{"compound": "the transition state of the gas-phase oxidative addition Ir(hfac)(CO) + CH3OH → IrH(CH3O)(hfac)(CO)", "system": "singlet path; hfac: hexafluoroacetylacetonate", "method": "ωB97X-D3(BJ)", "O-H distance (breaking bond) [Å]": 1.42, "O-H Mayer bond order (breaking bond)": 0.29, "Ir-O distance (forming bond) [Å]": 2.03, "Ir-O Mayer bond order (forming bond)": 0.66, "Ir-H distance (forming bond) [Å]": 1.60, "Ir-H Mayer bond order (forming bond)": 0.72}
{"compound": "amorphous indium gallium zinc oxide (In:Ga:Zn = 10:1:1 in atomic ratio) with interstitial oxygen", "system": "at a site where it rests at charge 0 as a peroxide ion, with O bonded to Ga at 1.86 Å, In at 2.40 Å, and O bonded to Zn at 2.19 Å, In at 2.20 Å, In at 2.22 Å", "method": "HSE06", "remark": "a learned potential made the glass; not checked against measurements, and a related check on crystals missed; a single hole may be bound too weakly; one site in one model; a lower form exists", "transition level below conduction band (-1/-2) [eV]": 0.75, "transition level above valence band (-1/-2) [eV]": 1.48}
{"compound": "sapphire (aluminum oxide)", "system": "W_{i}, charge +2, spin 1, about S6 symmetry, nucleus: O with 4 Al at 1.86 to 2.00 Å, 3.3 Å from the atom with the most spin, mean of 6 alike", "method": "DD-PBE0 on HSE06 geometries", "isotropic ¹⁷O hyperfine coupling a [MHz]": 0.52, "axial ¹⁷O hyperfine coupling b (A∥ = a + 2b) [MHz]": -0.23, "quadrupole coupling eQVzz/h of ¹⁷O [MHz]": 2.34, "net spin on the atom (in its Voronoi cell) [electrons]": 0.002}
{"compound": "monoclinic ZrO2", "space_group": "P21/c", "system": "C on O's site next to La on Zr's site, charge 0, spin 1/2, on the O site with 4 Zr at a mean 2.21 Å, about C1 symmetry, nucleus: O with 4 Zr at 2.13 to 2.39 Å, 2.63 Å from the atom with the most spin", "method": "r2SCAN on HSE06 geometries", "quadrupole coupling eQVzz/h of ¹⁷O [MHz]": -1.31, "net spin on the atom (in its Voronoi cell) [electrons]": 0.025}
{"compound": "single Co adatom at an A step (with a square microfacet) of Re(0001)", "method": "transition-state theory on PBEsol with r2SCAN+rVV10's prefactor", "remark": "the same calculation in r2SCAN+rVV10 missed its lab check on barriers; functionals disagree on its spin", "rate per path of hopping on the terrace (25 °C) [s⁻¹]": 380000, "rate per path of hopping on the terrace (100 °C) [s⁻¹]": 9.3e+06, "rate per path of hopping on the terrace (250 °C) [s⁻¹]": 3.6e+08, "rate per path of hopping on the terrace (400 °C) [s⁻¹]": 2.7e+09}
{"compound": "a-InGaZnO4 cooled at a rate of 3 × 10¹² K/s", "system": "interstitial H (charge -1; with two electrons trapped on metals)", "method": "r2SCAN", "remark": "not checked against measurements; a learned potential made the glass; with the core hole its sign may differ; some sites may ionize in a larger cell; some sites aren't minima in HSE06; most sites include a lasting rearrangement of the glass; most sites are probably less stable than at charge +1", "scatter (1σ) of the initial-state O 1s binding-energy shift (among 33 sites, each averaged over the O other than a hydroxyl's within 4 Å of the defect, relative to the same atoms without it) [eV]": 0.13}
{"compound": "wurtzite AlN", "space_group": "P63mc", "system": "B on Al's site next to Ca on Al's site, charge -1, Cs symmetry", "method": "RPBE at r2SCAN's lattice", "bond length B-N (the shortest at the defect) [Å]": 1.461}
{"compound": "Cu in place of Al at the Al3Sc(111)/2L graphene coincidence interface", "system": "one solute atom per 0.87 nm², matched at 3:16 surface cells, rotated by 30°, graphene strained by 1.8% and 1.8%", "method": "RPBE+D4", "remark": "not checked against measurements; an idealized interface, with no sites tried inside the graphene", "segregation energy from a substitutional site in bulk Al3Sc (negative if bound) (most stable site) [eV]": 0.45}
{"compound": "Ir(111), with a quarter layer of O in fcc hollows (2×2)", "system": "F atom (bonded to Ti, and to Ir of the surface; F-Ti 1.93 Å, F-surface Ir 2.14 Å) of intact adsorbed TiF4, coverage 0.98 per nm²", "method": "r2SCAN ΔSCF on r2SCAN+rVV10 geometries", "remark": "its lab check passed, but had no case like this; partly dissociated, with a bond stretched by over 18%; a bond of the surface opens", "core-level F 1s binding energy (from the Fermi level, calibrated to one measured line) [eV]": 683.63}
{"compound": "monoclinic HfO2", "space_group": "P21/c", "system": "Al on Hf's site next to Ti on Hf's site, charge 0, spin 1/2, about C1 symmetry, nucleus: O with 1 Al at 1.85 Å and 2 Hf at 2.03 to 2.13 Å, 2.68 Å from the atom with the most spin", "method": "PBEsol on HSE06 geometries", "remark": "a lower, rearranged state exists", "isotropic ¹⁷O hyperfine coupling a [MHz]": -6.27, "axial ¹⁷O hyperfine coupling b (A∥ = a + 2b) [MHz]": -11.6, "quadrupole coupling eQVzz/h of ¹⁷O [MHz]": -0.86, "net spin on the atom (in its Voronoi cell) [electrons]": 0.073}
{"compound": "clean Si(111) surface in its 2×2 reconstruction with adatoms", "system": "band of the Si-Ge stretch of GeH3 bonded to Si (mixed with the motion of the slab's own bonds; 2 modes per cell) at the reacting site after the step Ge2H6(g) → GeH3* + GeH3* (at an adatom and the nearest rest atom (bare Si and bare Si)), 1.5 nm² cell", "method": "r2SCAN+rVV10", "remark": "the product may have lower forms; less sure, as it couples to atoms that were held", "harmonic wavenumber of the band's lowest mode [cm-1]": 404, "harmonic wavenumber of the band's highest mode [cm-1]": 435}
{"compound": "amorphous Si3N4 with NH2 and NH surface densities of 4.3 and 4.3 nm⁻²", "system": "etch step (*N)2(*NH)SiF + HCl(g) → (*N)(*NH)SiClF + *NH (HCl breaking the Si-N back bond (to *N)), at the Si that starts bonded to F at 1.61, N at 1.70, N at 1.78 and N at 1.82 Å, whose 1.78 Å bond breaks, 1.16 nm² cell", "method": "HSE06-D3(BJ)//r2SCAN+rVV10", "remark": "its edge-sharing tetrahedra may be unusually reactive; one patch of a glass that a learned potential made; one site of one small amorphous model; the surface is metastable, as it has a lower form", "calculated gap of the thin slab with its surface states (with the products adsorbed) [eV]": 4.62}
{"compound": "reaction Ru(PhEt)(chd)* → Ru(chd)* + PhEt* on Ru(10-15) precovered with 5.9 NH per nm²", "system": "1.69 nm² cell, PhEt: ethylbenzene, chd: 1,3-cyclohexadiene", "method": "RPBE//rev-vdW-DF2", "remark": "the layer rearranges into a higher form than its reference, and a lower one may exist; the search may have missed a lower arrangement of the layer; the clean surface's value is doubtful", "energy of the transition state less that on the clean surface, both relative to the gas [eV]": 3.41}
{"compound": "bare NiSi(010), in the setting Pnma, whose b is the shortest axis", "system": "surface Ni atom (bonded to 4 Si, and to N of the adsorbate; 0.4 Å above the adsorbate-free surface's top heavy atom) beside intact adsorbed Ta(NMe2)5, coverage 0.44 per nm²", "method": "r2SCAN+rVV10", "remark": "the thin slab distorts; the surface is metastable, as it has a lower form; at best metastable, as a reacted form is lower", "shortest bond length Ni-Si [Å]": 2.28, "longest bond length Ni-Si [Å]": 2.35, "bond length Ni-N (to the adsorbate) [Å]": 2.14}
{"compound": "hydroxylated anatase TiO2(001), with 4.7 terminal OH per nm²", "system": "surface O atom (bonded to H, and to C of the adsorbate; accepting an H bond from O, donating an H bond to O; 1.3 Å above the adsorbate-free surface's top heavy atom) beside reacted MeCHO (turned into C2H5O2 (with OH from the slab, on Ti)), coverage 0.78 per nm²", "method": "PBEsol ΔSCF on r2SCAN+rVV10 geometries", "remark": "the real surface's full reconstruction is left out; other products may be lower", "core-level O 1s binding energy (from the vacuum level of the adsorbate-free surface, calibrated to one measured line) [eV]": 538.04, "core-level O 1s binding-energy shift (relative to the substrate's own line) [eV]": 2.35}
{"compound": "Cl-substituted α-Ga2O3 (R-3c) ([Cl] = 2.6×10²¹ cm⁻³, 4.17% of O sites)", "system": "periodic array of neutral dopants, at the undoped r2SCAN lattice, no spin-orbit coupling", "method": "r2SCAN", "remark": "not checked against measurements", "band velocity relative to the undoped band's (corrected for the array's band folding, at the Fermi surface)": 0.97, "spectral weight kept by the unfolded band (at the Fermi surface) [%]": 95, "share of the band on Cl (at the Fermi surface) [%]": 2.1, "share of the band on the replaced atom before doping (at the Fermi surface) [%]": 2.1}
{"compound": "regular Si-Si bond near the interface of SiO2 on relaxed Si0.5Ge0.5(001)", "system": "0.7 Å into the Si0.5Ge0.5 from interface 2, total charge +1, reaction: Si-H-Si → Si-Si + H on a nearby anion", "method": "HISS", "remark": "one path at one site in one model; the products have a lower arrangement; not checked against measurements", "reverse barrier [eV]": 1.61, "reaction energy (final less initial state) [eV]": 0.47}
{"compound": "4H-silicon carbide", "system": "nearest-neighbor C_{i}–C_{i} pair, net spin 0 μB at charge +2 and 1 μB at charge +1", "method": "HSE06", "remark": "from an extrapolated curve; such barriers missed their lab check, and real ones can be far lower", "classical capture barrier from the configuration-coordinate curves (electron capture at charge +2) [eV]": 1.46}
{"compound": "B1 magnesium oxide", "system": "nearest-neighbor N_{O}–N_{O} pair, charge +1, spin 1/2, about D2h symmetry, nucleus: Mg with 4 O at 1.95 to 2.20 Å and 2 N at 1.97 Å, 1.97 Å from the atom with the most spin, mean of 2 alike", "method": "DD-PBE0 on HSE06 geometries", "remark": "this charge is never the stable one; the isotropic part lacks core polarization", "isotropic ²⁵Mg hyperfine coupling a [MHz]": 2.21, "axial ²⁵Mg hyperfine coupling b (A∥ = a + 2b) [MHz]": -0.28}
{"compound": "Co(EtCp)2 adsorbed on Si-terminated CoSi2(111) precovered with 16.1 Si per nm²", "system": "1.49 nm² cell", "method": "rev-vdW-DF2", "remark": "this method missed its lab check on clean surfaces", "adsorption energy (negative if bound) [eV]": -1.75}
{"compound": "SiO2 on Si0.75Ge0.25(110) pseudomorphic to Si", "system": "Si dangling bond (backed by three Si, a centre of the Pb family) near the interface, 0.7 Å into the Si0.75Ge0.25 from interface 2, total charge -1, reaction: Si-H + H in a bond of the channel → bare Si + H2", "method": "HISS", "remark": "one path at one site in one model; the bonds that change differ from those named; a higher saddle may be missing; a lower spin state wasn't relaxed; the same calculation in HSE06 missed its lab check", "energy of the transition state relative to the neutral dangling bond alone, H2 in the gas and an electron at the conduction edge of Si0.75Ge0.25 [eV]": 1.76}
{"compound": "HZO (HfZrO4)", "space_group": "Pc", "system": "nearest-neighbor Sc_{Hf}–H_{i} pair, polar orthorhombic phase, Hf and Zr in alternate (001) planes, charge +1, spin 1/2, about C1 symmetry, nucleus: Sc with 7 O at 2.05 to 2.32 Å and 1 H at 2.28 Å, part of the defect, 2.15 Å from the atom with the most spin", "method": "DD-PBE0 on HSE06 geometries", "remark": "transition-metal guests' couplings missed their lab check", "isotropic ⁴⁵Sc hyperfine coupling a [MHz]": -14.6, "axial ⁴⁵Sc hyperfine coupling b (A∥ = a + 2b) [MHz]": -0.32}
{"compound": "the reaction RhCp(CO)2* → Rh(CO)2* + (Cp)* on Rh(211) precovered with 11.2 H per nm²", "system": "1.78 nm² cell", "method": "optB88-vdW//rev-vdW-DF2", "remark": "the same calculation in rev-vdW-DF2 missed its lab check on clean surfaces' barriers; only an estimate, as no saddle converged", "energy of the transition state relative to the gas-phase reactant [eV]": -2.76}
{"compound": "clean p(2×2)-reconstructed Ge(100) surface with asymmetric dimers", "system": "band of the symmetric C-H stretch of CH2 bonded to C and N (the higher in wavenumber of 2 such; 2 modes per cell) at the reacting site after the step Hf(NEtMe)4 → Hf(NEtMe)3* + NEtMe*, 1.3 nm² cell", "method": "PBEsol", "remark": "not checked against measurements; another conformer than in r2SCAN+rVV10; the product may have lower forms; rough, from few k-points", "infrared intensity (per cell, summed over both in-plane directions) [km/mol]": 27}